Simulation summary

Task: estimate the rev-vdW-DF2 result for cyclo[C(CH2CH3)(O)CHCHCHCHCH] adsorbed on Ru(0001).
Answer: nearest-neighbour O_ads–Ru_surf distance 1.96 Å, nearest-neighbour C_ads–Ru_surf distance 2.16 Å, longest C-C bond length in the adsorbate 1.55 Å and adsorbate C–O bond length 1.43 Å